When the gas-phase dissociation SeH(OSiMe3)⁺ → Se(OSiMe3)⁺ + H is calculated with ωB97M-V//ωB97X-D3(BJ) (remark: not checked against measurements), the E$_{diss}$ at 0 K is 2.75 eV. We ran ωB97M-V//ωB97X-D3(BJ) on the gas-phase dissociation SbMe2(OSiMe3)⁻ → SbMe(OSiMe3)⁻ + CH3 (remark: not checked against measurements; the ion is at best metastable) and found that its E$_{diss}$ at 0 K is 1.37 eV. When the gas-phase dissociation Ni(OH)(dmamp)⁻ → Ni(dmamp) + OH⁻ (dmamp: 1-dimethylamino-2-methyl-2-propoxo) is calculated with ωB97M-V//ωB97X-D3(BJ) (remark: not checked against measurements), the E$_{diss}$ at 0 K is 3.05 eV. We ran ωB97M-V//ωB97X-D3(BJ) on the gas-phase dissociation Pt(CO)2(PMe3)⁻ → Pt(CO)2⁻ + PMe3 (remark: not checked against measurements) and found that its E$_{diss}$ at 0 K is 1.01 eV. We ran ωB97M-V//ωB97X-D3(BJ) on the gas-phase dissociation TaCl3(OiPr)2⁺ → TaCl2(OiPr)2⁺ + Cl (remark: not checked against measurements) and found that its E$_{diss}$ at 0 K is 0.54 eV. We ran ωB97M-V//ωB97X-D3(BJ) on the gas-phase dissociation Ni(OH)(dmamp)⁺ → Ni(dmamp) + OH⁺ (dmamp: 1-dimethylamino-2-methyl-2-propoxo) (remark: not checked against measurements) and found that its E$_{diss}$ at 0 K is 9.05 eV. When the gas-phase dissociation Y(NH2)(NEtMe)2⁻ → Y(NH2)(NEtMe)⁻ + NEtMe is calculated with ωB97M-V//ωB97X-D3(BJ) (remark: not checked against measurements), the E$_{diss}$ at 0 K is 3.10 eV. We ran ωB97M-V//ωB97X-D3(BJ) on the gas-phase dissociation NMe2⁺ (rearranged) → MeN=CH2⁺ + H (parent molecule: dimethylaminyl radical) (remark: not checked against measurements) and found that its E$_{diss}$ at 0 K is 4.68 eV. We ran ωB97M-V//ωB97X-D3(BJ) on the gas-phase dissociation Mg(OH)(acac)⁻ → Mg(acac) + OH⁻ (acac: acetylacetonato) (remark: not checked against measurements) and found that its E$_{diss}$ at 0 K is 3.51 eV. We ran ωB97M-V//ωB97X-D3(BJ) on the gas-phase dissociation Sb(tBu)Cl2⁺ → Sb(tBu)Cl + Cl⁺ (remark: not checked against measurements) and found that its E$_{diss}$ at 0 K is 8.04 eV. When the gas-phase dissociation W(CO)4(NMe3)⁺ (rearranged) → W(CO)3(NMe3)⁺ + CO is calculated with ωB97M-V//ωB97X-D3(BJ) (remark: not checked against measurements; far from the other functionals), the E$_{diss}$ at 0 K is 1.46 eV. When the gas-phase dissociation P(NEtMe)2(OH)⁺ → P(NEtMe)2 + OH⁺ is calculated with ωB97M-V//ωB97X-D3(BJ) (remark: not checked against measurements), the E$_{diss}$ at 0 K is 9.98 eV.